Simulation summary

[r2SCAN] LaOH in R-3m, (11-20) surface, 4.0 Å film: electron affinity = 1.02 eV